Computed values

| Formula | Symmetry | System | Functional | Remark | Result |
|---|---|---|---|---|---|
| 4H-SiC | P63mc | La on C's site, 4H polytype, hexagonal (h) C site, charge +2, 1 unpaired electron, La relaxed off the site, no free-carrier scattering, 1e20 defects/cm³, averaged over directions | PBEsol (partly with r2SCAN force constants) + T-matrix and Boltzmann transport | the same calculation in r2SCAN missed its lab check on dopants that give free carriers; the defect's scattering is probably a little low; leaves out scattering by the defect's spin or reorientation; from a small supercell, whose images affect the defect strongly; sensitive to a small gap between the defect's levels | lattice thermal conductivity at 200 K 130 W/(m K); lattice thermal conductivity at 400 K 79.5 W/(m K); lattice thermal conductivity at 600 K 61.5 W/(m K) |
| second transition state in the aqueous cleavage of the Ga-O bond of Ga(OH)2(H2O)-OSi(OH)3 (a cluster model of a silicate of Ga) by H2O2 (keeping its O-O bond) | - | 3 further explicit waters, etchant at 1 mol/L, a path on which the metal first binds the new group; at this point: 2 H transfers | B3LYP-D4/C-PCM | - | Ga-O distance (bond to the leaving group) 1.849 Å; magnitude of the imaginary frequency 395 cm-1 |